Computed values

amorphous InGaZnO4 (cooled at 3 K/ps), Ga atom (neighbours O at 1.82, 1.87 and 1.88 Å; H at 1.53 Å; nearest metal Ga at 3.02 Å; 1.53 Å from the defect) at an O vacancy holding one H (charge -1; as H on metal; the missing O was bonded to 1 In and 2 Ga; nearest metals Ga at 1.6 Å, In at 1.6 Å, Ga at 2.2 Å, In at 3.1 Å and Ga at 3.6 Å) by HSE06 ΔSCF on r2SCAN geometries (remark: not checked against measurements; a learned potential made the glass; metals trap two of the electrons, and in HSE06 such forms are almost never as stable as charge +1; without the cell's charged background, about 0.2 eV higher per unit of positive charge) → Ga 2p core-level binding energy shift relative to the Ga average in the defect-free film -0.69 eV